Within LAK on r²SCAN geometries, a hydroxyl's O at interstitial H (charge +1) in amorphous InGaZnO4 of low density (5.24 g/cm³) (remark: such values missed their lab check; a learned potential made the glass; some sites aren't minima in HSE06; some sites include a lasting rearrangement of the glass) is found to have an average absolute ¹⁷O quadrupole coupling constant C_Q for 31 sites of 6.40 MHz, a smallest absolute ¹⁷O NQCC (C_Q) of 31 oxygen sites of 5.25 MHz, a maximum magnitude of the ¹⁷O quadrupolar coupling constant C_Q over 31 sites of 7.34 MHz, a spread (1 s.d.) in the absolute value of the nuclear quadrupole coupling constant C_Q of ¹⁷O among 31 sites of 0.57 MHz, an average absolute ¹⁷O quadrupole coupling constant C_Q for the 5 sites where O is bonded to 1 Ga and 1 Zn of 6.76 MHz and a size of the quadrupole coupling C_Q of ¹⁷O (mean over the 4 sites where it's bonded to 2 In) of 6.61 MHz.